Relaxed structures from a DFT study of the aqueous cleavage of the Ge-O bond of GeH3-OH by F⁻; 3 further explicit waters

They can include metastable forms and fragments. Learned potentials proposed many of the starting structures.

The reactants' complex (1 F, 1 Ge, 10 H and 4 O atoms, charge -1, singlet), relaxed in B3LYP-D4 in a continuum of water:
16
pbc="F F F"
Ge 0.539 2.008 -0.93
O -0.58 0.607 -1.22
F -1.251 -0.554 0.993
O 0.755 -1.741 -1.945
O 0.093 -2.725 0.618
O -0.256 1.134 2.702
H -0.152 2.998 0.027
H 0.761 2.612 -2.324
H 1.849 1.476 -0.321
H -0.868 0.183 -0.358
H 0.313 -0.872 -1.807
H 0.583 -2.203 -1.095
H -0.536 -3.462 0.611
H -0.461 -1.91 0.803
H -0.641 0.491 2.044
H -0.148 1.957 2.202

The products' complex (1 F, 1 Ge, 10 H and 4 O atoms, charge -1, singlet), relaxed in B3LYP-D4 in a continuum of water:
16
pbc="F F F"
Ge 0.981 0.729 2.038
O -0.612 -0.886 -1.738
F -0.681 1.258 1.516
O -2.092 -1.086 0.42
O -0.684 1.718 -1.39
O 1.843 -1.502 -1.137
H 1.238 1.573 3.288
H 1.859 1.08 0.834
H 0.811 -0.769 2.293
H 0.885 -1.273 -1.4
H -1.777 -0.311 0.913
H -1.557 -1.054 -0.439
H -0.73 1.76 -0.421
H -0.666 0.724 -1.582
H 2.142 -0.742 -0.618
H -0.96 -1.219 -2.577

An intermediate (1 F, 1 Ge, 10 H and 4 O atoms, charge -1, singlet), relaxed in B3LYP-D4 in a continuum of water:
16
pbc="F F F"
Ge -0.383 0.193 1.896
O -0.295 -0.634 3.579
F -0.418 1.375 -0.239
O -1.616 -0.327 -1.759
O 1.983 0.992 -1.091
O 0.925 -1.008 -2.783
H -1.884 0.471 1.742
H 0.519 1.386 2.214
H 0.19 -0.886 0.968
H -0.812 -1.453 3.59
H -1.974 -1.011 -1.174
H -1.191 0.341 -1.144
H 2.482 0.626 -0.346
H 1.066 1.168 -0.726
H -0.006 -0.875 -2.496
H 1.414 -0.357 -2.232
